Simulation summary

monoclinic (P21/c) ZrO2, clamped to the polar phase's (111) plane at -1% biaxial strain, in its own lowest orientation by r²SCAN (remark: not checked against measurements; the monoclinic phase is strongly distorted) => ΔE relative to the polar Pca2_1 film 12.3 meV per formula unit
polar orthorhombic (Pca21) ZrO2 with Sc on 6.25% of the cation sites and compensating vacancies on 1.56% of the O sites, clamped to the polar phase's (001) plane at -1% biaxial strain, in its own lowest orientation, one quasi-random Zr30Sc2O63 cell by r²SCAN (remark: not checked against measurements) => ΔE relative to the polar Pca2_1 film 0.0 meV per formula unit
Y-doped tetragonal (P42/nmc) Hf₀.₅Zr₀.₅O₂ with Y on 6.25% of cation sites and compensating vacancies on 1.56% of O sites, film constrained in plane to the (111) net of the polar phase, biaxially strained by -1%, own lowest-energy orientation, alloy modeled by one Hf₁₅Zr₁₅Y₂O₆₃ SQS by r²SCAN (remark: the same calculation in r2SCAN+rVV10 missed its lab check) => ΔE relative to the polar Pca2_1 film 18.9 meV per formula unit
antipolar orthorhombic (Pbca) HfO2, clamped to the polar phase's (111) plane at -3% biaxial strain, in its own lowest orientation by LDA (remark: not checked against measurements) => ΔE relative to the polar Pca2_1 film -27.5 meV per formula unit
monoclinic (P21/c) ZrO2 with Y on 6.25% of the cation sites and compensating vacancies on 1.56% of the O sites, clamped to the polar phase's (111) plane at +1% biaxial strain, in its own lowest orientation, one quasi-random Zr30Y2O63 cell by r²SCAN (remark: not checked against measurements) => ΔE relative to the polar Pca2_1 film 32.9 meV per formula unit
antipolar orthorhombic (Pbca) Hf0.5Zr0.5O2 with Ce on 6.25% of the cation sites, clamped to the polar phase's (111) plane at +2% biaxial strain, in its own lowest orientation, one quasi-random Hf15Zr15Ce2O64 cell by r²SCAN (remark: not checked against measurements) => ΔE relative to the polar Pca2_1 film -1.9 meV per formula unit
polar orthorhombic (Pca21) Hf0.5Zr0.5O2 with Gd on 6.25% of the cation sites and compensating vacancies on 1.56% of the O sites, clamped to the polar phase's (001) plane at +1% biaxial strain, in its own lowest orientation, one quasi-random Hf15Zr15Gd2O63 cell by LDA (remark: not checked against measurements) => ΔE relative to the polar Pca2_1 film -5.0 meV per formula unit
Ca-doped tetragonal (P42/nmc) Hf₀.₅Zr₀.₅O₂ with Ca on 3.12% of cation sites and compensating vacancies on 1.56% of O sites, film constrained in plane to the (001) net of the polar phase, biaxially strained by -3%, own lowest-energy orientation, alloy modeled by one Zr₁₆Hf₁₅CaO₆₃ SQS by PBEsol (remark: the same calculation in r2SCAN+rVV10 missed its lab check) => ΔE relative to the polar Pca2_1 film 3.0 meV per formula unit